When Al3Rh [Pm-3n, No. 223] is calculated with PET-OMAD-S (machine-learned potential) (remark: without LO-TO splitting), the highest-frequency Γ mode without LO–TO splitting is 562 cm-1.

When Ge2Si [I-4m2, No. 119] is calculated with r²SCAN (remark: without LO-TO splitting), the highest-frequency Γ mode without LO–TO splitting is 407 cm-1.

We ran r²SCAN on Cd5S2Se3 [R3m, No. 160] (remark: without LO-TO splitting) and found that its highest-frequency Γ mode without LO–TO splitting is 289 cm-1.

We ran GAM on Ag2CdS4Sn [Pm, No. 6] (+4.5% uniaxial strain parallel to [100]) (remark: doubtful: differences from other cells or methods may come from unequal k-meshes, smearings or other settings; without LO-TO splitting) and found that its highest-frequency Γ mode without LO–TO splitting is 337 cm-1.

We ran SevenNet-l3i5 (machine-learned potential) on Mg2Mn3STe4 [R3m, No. 160] (remark: not the ground state; without LO-TO splitting) and found that its highest-frequency Γ mode without LO–TO splitting is 294 cm-1.

When RuTa2Ti [I4/mmm, No. 139] is calculated with PET-MAD-S 1.6 (machine-learned potential) (remark: without LO-TO splitting), the highest-frequency Γ mode without LO–TO splitting is 258 cm-1.

We ran r²SCAN on GaN6Sc3Y2 [P-6m2, No. 187] (remark: without LO-TO splitting) and found that its highest-frequency Γ mode without LO–TO splitting is 782 cm-1.

We ran HSE06 on WRh [Pmma] (+1.2% biaxial strain in the (010) plane) (remark: without LO-TO splitting) and found that its highest-frequency Γ mode without LO–TO splitting is 207 cm-1.

When CuAl2-type NiZr2 (+2.25% uniaxial strain parallel to [110]) is calculated with HSE06 (remark: without LO-TO splitting), the highest-frequency Γ mode without LO–TO splitting is 208 cm-1.

We ran MACE-MPA-0 (machine-learned potential) on In2MgSe6Zn2 [P1, No. 1] (biaxial ε∥ = +2%, (100) plane) (remark: without LO-TO splitting) and found that its highest-frequency Γ mode without LO–TO splitting is 273 cm-1.

We ran PET-MAD-S 1.6 (machine-learned potential) on Cu3GeMg3 [R-3m, No. 166] (remark: without LO-TO splitting) and found that its highest-frequency Γ mode without LO–TO splitting is 354 cm-1.

When ScGeTe3 [P-31m] is calculated with HSE06+D3(BJ) (remark: without LO-TO splitting), the highest-frequency Γ mode without LO–TO splitting is 314 cm-1.

When MoNZr [P4/nmm, No. 129] (under an applied pressure of 4 GPa) is calculated with PBEsol (remark: without LO-TO splitting), the highest-frequency Γ mode without LO–TO splitting is 580 cm-1.

We ran r²SCAN on AsAuPb [P3m1, No. 156] (remark: without LO-TO splitting) and found that its highest-frequency Γ mode without LO–TO splitting is 160 cm-1.

We ran r²SCAN on Fe9Ge [C2/m, No. 12] (under an applied pressure of 5 GPa) (remark: without LO-TO splitting) and found that its highest-frequency Γ mode without LO–TO splitting is 333 cm-1.

We ran PBEsol on BeCd3Se4 [R3m, No. 160] (remark: without LO-TO splitting) and found that its highest-frequency Γ mode without LO–TO splitting is 520 cm-1.